Calculated properties

According to DFT-LDA, Cl₆KLiMn (P312) (remark: doubtful: it includes the strain energy of another functional's geometry) has a heat of formation of -1.48 eV/atom.
According to DFT-LDA, TaV₅ (P6̄2m) (remark: doubtful: it includes the strain energy of another functional's geometry) has a heat of formation of 0.33 eV/atom.
According to GGA-PBEsol, BBi₂Pd₆ (Fm3̄m) has a heat of formation of -0.26 eV/atom.
According to r2SCAN meta-GGA, Au₂BaGe (P6₃/mmc) has a heat of formation of -0.51 eV/atom.
At the HSE06 hybrid DFT level, HgZnSe2 (Ima2) shows a heat of formation of -0.57 eV/atom.
At the SOGGA11 level, Co₃Pb (Cmcm) shows a heat of formation of 0.25 eV/atom.
At the GGA-PBEsol level, Hf₄Ni (Ibam) shows a heat of formation of -0.14 eV/atom.
According to GGA-PBEsol, As₂In₃P (I4̄m2) has a heat of formation of -0.19 eV/atom.
According to LAK, PdPtSi₂ (Pmc2₁) has a heat of formation of -0.46 eV/atom.
According to SevenNet-l3i5 (machine-learned potential), CoFe₅Ni₄ (Cmmm) has a heat of formation of -0.08 eV/atom.
According to DFT-LDA, Sr2ZrPbO6 (Pmma) (remark: doubtful: it includes the strain energy of another functional's geometry) has a heat of formation of -2.84 eV/atom.
According to MS0, MoS₂Se₄Ta₂ (P3m1) (remark: doubtful: it includes the strain energy of another functional's geometry) has a heat of formation of -0.74 eV/atom.
At the r2SCAN+D3(BJ)-ATM level, C14H14Cl2N2OZn (P-1) shows a heat of formation of -0.25 eV/atom.
At the HSE06 hybrid DFT level, TiCo2NiSi5 (P3m1) (remark: doubtful: it includes the strain energy of another functional's geometry) shows a heat of formation of -0.41 eV/atom.
At the GGA-PBEsol level, Sc2S2Se (Immm) shows a heat of formation of -1.87 eV/atom.
At the vdW-DF-C09 level, GeNi₄P₃Sr₂ (Amm2) (remark: doubtful: it includes the strain energy of another functional's geometry) shows a heat of formation of -0.79 eV/atom.
According to WC, MgLaCu2Sb2 (P-3m1) has a heat of formation of -0.46 eV/atom.
According to PET-OMat-S (machine-learned potential), Ta5AgIn4 (P4/mmm) has a heat of formation of 0.25 eV/atom.
At the rev-vdW-DF2 level, Ga3Se2S (P3m1) shows a heat of formation of -0.61 eV/atom.
According to r2SCAN+D3(BJ), C6H14CuN4O12 (P-1) has a heat of formation of -0.87 eV/atom.
At the PET-OMat-S (machine-learned potential) level, Fe₃Ni₃Pd₂Pt₄ (P2/m) shows a heat of formation of -0.17 eV/atom.
According to AM05, Sr4AuZn3 (Pmm2) (remark: doubtful: it includes the strain energy of another functional's geometry) has a heat of formation of -0.28 eV/atom.
At the GGA-PBEsol level, K₂O₄Te (I4/mmm) shows a heat of formation of -1.49 eV/atom.
According to HSE06 hybrid DFT, Ru6AgCu (C2/m) has a heat of formation of 0.52 eV/atom.